Formula & Symmetry & Theory & ⟨ε_static⟩ & Average polar optical phonon energy ħω_po [meV] & Average phonon energy [meV] & experimental value \\
\hline
Cu2CdGeSe3S & Cm, monoclinic & r2SCAN & 13.6 & 25 & 19 & - \\
LiNbO2 & P63/mmc, hexagonal & r2SCAN & 14.3 & 66 & 49 & - \\
half-Heusler YNiBi & - & r2SCAN & 22.5 & 24 & 17 & - \\
ZnSnSbP & Cc, monoclinic & r2SCAN & 16.0 & 32 & 21 & - \\
CuInGa4Se8 & P-42m, tetragonal & r2SCAN & 11.1 & 27 & 19 & - \\
AgZn2AlS4 & I-42m, tetragonal & r2SCAN & 8.3 & 42 & 28 & - \\
ordered Ga0.875Al0.125P & F-43m, cubic & r2SCAN & 11.2 & 50 & 32 & - \\
rock-salt BaO & Fm-3m & r2SCAN & 52.1 & 50 & 20 & static permittivity 32.8 \\
Cu2SiSe3 & Cc, monoclinic & r2SCAN & 12.3 & 33 & 22 & - \\
delafossite YCuO2 & R-3m & r2SCAN & 10.2 & 55 & 38 & - \\
double perovskite Sr2MgWO6 & I4/m, tetragonal & r2SCAN & 19.7 & 68 & 42 & - \\
ordered Mg0.5Cd0.5O & R-3m, rhombohedral & r2SCAN & 14.7 & 68 & 37 & - \\
Ca2NF & Fd-3m, cubic & r2SCAN & 20.0 & 52 & 32 & - \\
Ga2S3 & Cm & r2SCAN & 8.1 & 33 & 29 & Ga2S3 (γ, F-43m): static permittivity 7.5 (298 K, infrared reflectivity) \\
hexagonal perovskite Ba5Ta4O15 & - & r2SCAN & 36.1 & 62 & 39 & static permittivity 28 (ceramic, at 5.55 GHz) \\
Ba5SrO6 & C2/m, monoclinic & r2SCAN & 50.6 & 50 & 21 & - \\